Nb2WCN2 (No. 156)
functional: DFT (PBE)
volume: 10.8 Å3/atom